We ran rVV10 on Mo3CrS4Se4 (space group P3m1) (+1.6% [11-20] uniaxial strain) and found that its total energy per atom referenced to zero strain is 2.381 meV per atom and its uniaxial normal stress (compression negative) is 2.445 GPa.